Calculated properties

amorphous SiO$_2$ with a surface OH density of 4.1 nm⁻², band of the Si-O stretch of OH bonded to Si (mixed with the motion of the slab's own bonds; bend of OH bonded to Si; the higher in wavenumber of 2 such; one mode per cell) at the reacting site after the step O-H* + O-Si(nPr)Cl2* → (O)2Si(nPr)Cl* + HCl (earlier: Si(nPr)Cl3 binds at O-H and loses Cl as HCl), 1.5 nm² cell by r2SCAN+rVV10 (remark: not checked against measurements; one small patch, and a learned potential made the glass; the product may have lower forms) → per-cell infrared absorption intensity for light polarized normal to the surface 0.1 km/mol
bare (110)-oriented Mo, band of the antisymmetric C-H stretch of CH3 bonded to Al (2 modes per cell) at the reacting site after the step AlHMe2 → AlMe2* + H*, 1.1 nm² cell by GGA-PBEsol (remark: not checked against measurements; the product may have lower forms) → per-cell infrared absorption intensity for light polarized normal to the surface 0.4 km/mol